DFT results

We ran DFT-r2SCAN on silver copper selenide (Cmcm) (+3.6% shear strain between [001] and [100]) and found that its energy relative to the unstrained structure is 0.825 meV atom⁻¹ and its shear component of the stress tensor is 0.368 GPa.

We ran DFT-PBEsol on ordered LiTa$_{0.5}$Nb$_{0.5}$O$_3$ (C2) (-1% biaxial strain in the (100) plane) and found that its energy relative to the unstrained structure is 1.388 meV atom⁻¹ and its avg. in-plane stress (+ = tension) is -1.405 GPa.